Formula  Method  Remark  log10 of the bimolecular rate constant in cm³/(molecule·s) at 100 °C (high-pressure limit)  log10 of the bimolecular rate constant in cm³/(molecule·s) at 200 °C (high-pressure limit)  log10 of the bimolecular rate constant in cm³/(molecule·s) at 300 °C (high-pressure limit)  log10 of the bimolecular rate constant in cm³/(molecule·s) at 400 °C (high-pressure limit)
the gas-phase ligand exchange Sn(C2H5)Cl3 + Zn(C2H5)2 → Sn(C2H5)2Cl2 + Zn(C2H5)Cl  transition-state theory with Eckart tunneling on ωB97M-V//ωB97X-D3(BJ)  not checked against measurements  -19.9  -19.2  -18.7  -18.3